First-principles data

Formula; Symmetry; System; Method; Result
Sr₃Cu₂Fe₂O₅S₂; I4/mmm; +2% biaxial strain in the (001) plane; r2SCAN meta-GGA; net moment 0.68 μB per atom
Sc₃TiSn₂N₂; P3m1; -1.6% biaxial strain in the (0001) plane; HSE06 hybrid DFT; "density of states within about 0.2 eV of the Fermi level 0.292 states/eV per atom; energy relative to the unstrained cell 7.901 meV/atom; mean in-plane stress, positive in tension -5.078 GPa"
Ba₂CoZnO₂S₂; P3m1; -; r2SCAN meta-GGA; "largest spin moment on one atom 2.506 μB; median energy of the optical transitions 6.757 eV"
C6H6GaIO2; P-1; -; HSE06+D3; "density 2.458 g/cm³; mean distance to the nearest neighbour 1.205 Å; lattice constant a 5.212 Å; lattice constant b 7.906 Å; lattice constant c 10.38 Å; mean distance from the Ga site to its 2 nearest neighbours 1.780 Å"
Mg₄TiSnO₈; P1̄; -1% biaxial strain in the (001) plane; r2SCAN meta-GGA; computed band gap 3.13 eV
Mg₂TaSe₃; P3̄m1; -; DFT (PBEsol); lowest optical phonon at the zone centre (negative if imaginary) 77.55 cm⁻¹
Cd₄S₃Te; C2/m; -; DFT (PBEsol); volume 21.7 Å³ per atom
Y₂NiSnO₆; P4/mmm; -; PET-OMat-S (machine-learned potential); volume 12.4 Å³ per atom